Computed values

Compound, Symmetry, System, Method, Remark, Result
"Si(100)-(2×1), with one OH and one H on each dimer, and every OH on the same side of the row", -, "C atom (in C5H8O2; bonded to 2 C and O) of reacted acetylacetone (enol) (inserted into a surface Si-Si bond), coverage 0.85 per nm²", PBEsol ΔSCF on r²SCAN+rVV10 geometries, not checked against measurements; other products may be lower, "C 1s core-level binding energy shift ΔE_B referenced to C bonded to O and 2 C in the free Hacac molecule (1.31, 1.38 and 1.49 Å from its heavy neighbors) -2.21 eV"
"Ru(0001), with a quarter layer of O in hcp hollows (2×2)", -, "surface Ru atom (bonded to 9 Ru, and to S of the adsorbate; 1.1 Å below the adsorbate-free surface's top heavy atom) beside intact adsorbed BuSH, coverage 0.99 per nm²", PBEsol ΔSCF on r²SCAN+rVV10 geometries, "its lab check passed, but had no case like this", "Ru 3d5/2 BE (vs. E_F, one-point calibration to experiment) 279.69 eV; ruthenium 3d5/2 core-electron binding energy shift (ΔCEBE) from the same level in the substrate -0.30 eV"
AlF adsorbed on the Al/Rh termination of RhAl(110), -, -, detailed balance with unit sticking on rev-vdW-DF2, this method missed its lab check on binding energies, "desorption rate constant at 200 °C, log10(k/s⁻¹) -14.3; desorption rate constant at 300 °C, log10(k/s⁻¹) -9.1; desorption rate constant at 400 °C, log10(k/s⁻¹) -5.4"
"SiMe2(NMe2)2 adsorbed on fluorinated monoclinic ZrO2(-111), with 18.0 F per nm²", -, "molecular adsorbate, areal density 0.75 nm⁻²", RPBE-D3//r²SCAN+rVV10, "not checked against measurements; the surface is metastable, as it has a lower form; a bond of the surface opens", E_ad (negative values indicate attraction to the surface) -2.08 eV
gas-phase dissociation SnH2Et → SnH2 + C2H5, -, -, CCSD(T)//ωB97X-D3(BJ), not checked against measurements, bond cleavage energy at 0 K 1.55 eV
a Ge dangling bond (backed by two Si and one Ge) near the interface of SiO2 on relaxed Si0.25Ge0.75(001), -, 1.4 Å into the Si0.25Ge0.75 from interface 1, HSE06 hybrid DFT, one site in one model; this method failed its lab check on Si and SiC, (0/-1) charge transition level above the VBM of Si0.25Ge0.75 0.51 eV
one In atom on free-standing monolayer 1T-HfSe2 with one Se vacancy in the upper face, -, at the transition state for passing through, r²SCAN+rVV10, -, Δz from the sheet mid-plane (positive upward) -0.79 Å; net atomic charge of In from Bader analysis 0.23 e; shortest In–Se distance d_min 2.52 Å; shortest In–Hf distance d_min 2.72 Å; deformation energy of the sheet 2.96 eV
amorphous InGaZnO4 with a low mass density of 5.24 g cm⁻³, -, "O atom (bonded to 2 In and 3 Zn; to 2 In and 2 Zn without the defect; 3.80 Å from the defect) at an O vacancy (charge +2; the missing O was bonded to 1 In, 1 Ga and 2 Zn; nearest metals In at 2.3 Å, Zn at 2.4 Å, Zn at 2.5 Å, Ga at 2.8 Å and Zn at 3.4 Å)", r2SCAN meta-GGA, such values missed their lab check; a learned potential made the glass, C_Q (e²qQ/h) of ¹⁷O -1.71 MHz; quadrupolar asymmetry parameter η_Q 0.76
"process e⁻ + Ru(PH3) → Ru⁻ + PH3 (DEA, gas phase)", -, -, B2GP-PLYP-D3(BJ)//ωB97X-D3(BJ), "not checked against measurements; a species has a lower, rearranged form; an atom's spin-orbit lowering may be too small", thermochemical threshold at 0 K 0.38 eV
ZrO2 in the tetragonal P42/nmc phase with 6.25% lanthanum and 6.25% niobium substitution on the cation sublattice, -, "fully relaxed, single Zr28La2Nb2O64 SQS", HSE06 on r²SCAN+rVV10 geometries, the same calculation in r2SCAN+rVV10 missed its lab check, total energy difference with respect to the polar Pca2_1 polymorph 5.4 meV per formula unit
alpha-Al2O3, R-3c, "P on Al's site, neutral, 1e20 defects/cm³, averaged over directions", PBEsol (partly with r²SCAN force constants) + T-matrix and Boltzmann transport, the same calculation in r2SCAN missed its lab check, lattice thermal conductivity at 300 K with defect scattering from the mass difference only 36.4 W m-1 K-1; lattice thermal conductivity κ_L at 300 K including only the force-constant perturbation of the defect 29.0 W m-1 K-1
gas-phase oxidative addition of NH3 to IrCl(CO)3 to form IrH(NH2)Cl(CO)3, -, -, PBE0-D3(BJ)//ωB97X-D3(BJ), the same calculation in ωB97M-V missed its lab check on activation energies, singlet TS enthalpy relative to isolated reactants (T = 298 K) 160.5 kJ mol⁻¹